PBEsol gives V5Ni in P2/m (remark: doubtful: it relaxed to a cell whose proportions differ from the given one's by over 8%) a DOS within ~0.2 eV of EF of 1.217 states/eV per atom, a G_VRH of 61.18 GPa, a polycrystalline Young's modulus (Hill) of 167.1 GPa, a νH of 0.366, a polycrystalline P-wave velocity of 6.442 km s⁻¹ and a polycrystalline transverse sound velocity of 2.964 km s⁻¹.
r²SCAN gives the Nb-Ni-Ga compound Nb₆NiGa in Pm3̄ a DOS within ~0.2 eV of EF of 1.365 states/eV per atom.
vdW-DF3-opt1 gives the Nb-Ir-Al compound NbIr₂Al in Fm3̄m a DOS within ~0.2 eV of EF of 1.421 states/eV per atom and an average vF of 2.317 10⁵ m/s.
PBEsol+SOC gives BaRh₃B₂ (barium rhodium boride) in P6/mmm ((0001) biaxial strain, ε∥ = +2%, ε⊥ = 0) a DOS within ~0.2 eV of EF of 0.299 states/eV per atom.